Compound, Symmetry, Case, Theory, Remark, E_f [eV/atom]
ordered MoSe1.25S0.75, -, ultrathin sheet, PBE, doubtful: it includes the strain energy of another functional's geometry, -0.75
tetragonal Ni4LuP2, P42/mnm, -, MACE-MPA-0 (machine-learned potential), -, -0.84